Simulation summary

MnCo7 (P4/mmm, no. 123), +3% biaxial strain parallel to (001); DFT (LDA); magnetic moment 1.8 μB/atom
GaAl5P3As3 (P3m1, no. 156); DFT-PBEsol (remark: without LO-TO splitting); highest zone-center phonon 454 cm-1
VSi5C6 (P-4m2, no. 115), [001] axis strained uniaxially by +0.75%; PET-OMAD-S (machine-learned potential); volume 11 Å³/atom
InLiH2F2 (R3m, no. 160), under an applied pressure of 8 GPa; AM05; volume 10 Å³/atom